Crystal, Symmetry, Functional, Result
cubic Laves phase ZrV2, -, PBE0, site-resolved spin magnetic moment of V 1.98 μB
full-Heusler Ru2VSi, -, rev-vdW-DF2, site-resolved spin magnetic moment of V 0.79 μB
D022 vanadium trialuminide, -, HSE06+D3, site-resolved spin magnetic moment of V 0.00 μB
A15 vanadium-gallium, Pm-3n, OFR2, site-resolved spin magnetic moment of V 0.26 μB
V, Im-3m, optB88-vdW, site-resolved spin magnetic moment of V 0.00 μB
KV4O10, Cmcm, vdW-DF2, site-resolved spin magnetic moment of V 0.22 μB
A15 V3Sn, Pm-3n, revPBE+D3, site-resolved spin magnetic moment of V 0.00 μB
C40 vanadium disilicide, -, HSE06+D3, site-resolved spin magnetic moment of V 0.37 μB
V5Ge3, I4/mcm, AM05, site-resolved spin magnetic moment of V 0.00 μB
Pb2(VO)3(SeO3)5, Pnma, PBE+U, site-resolved spin magnetic moment of V 0.71 μB
Magnéli phase tetravanadium heptoxide, -, r²SCAN, site-resolved spin magnetic moment of V 1.28 μB
BaV6O11, P63/mmc, B3LYP, site-resolved spin magnetic moment of V 1.53 μB
Rh2VSn, I4/mmm, r2SCAN+D3, site-resolved spin magnetic moment of V 1.75 μB
vanadium(III) chloride, R-3, PBE+D3, site-resolved spin magnetic moment of V 1.68 μB
1T-vanadium(II) chloride, -, rVV10, site-resolved spin magnetic moment of V 2.31 μB
alpha-VIr, Cmmm, AM05, site-resolved spin magnetic moment of V 0.00 μB
NaV2O5, Pmmn, r2SCAN+D4, site-resolved spin magnetic moment of V 0.36 μB
VCo3, P63/mmc, OFR2, site-resolved spin magnetic moment of V 0.00 μB; site-resolved spin magnetic moment of Co 0.00 μB
cubic vanadium monoxide, -, AM05, site-resolved spin magnetic moment of V 1.44 μB
layered LiVO2, R-3m, revPBE, site-resolved spin magnetic moment of V 1.30 μB
D022 VNi3, -, LAK, site-resolved spin magnetic moment of V 0.00 μB; site-resolved spin magnetic moment of Ni 0.00 μB
lacunar spinel AlV4S8, F-43m, BEEF-vdW, site-resolved spin magnetic moment of V 1.11 μB
cubic trivanadium silicide, -, B3LYP, site-resolved spin magnetic moment of V 0.08 μB
V2CAs, P63/mmc, B3LYP, site-resolved spin magnetic moment of V 0.00 μB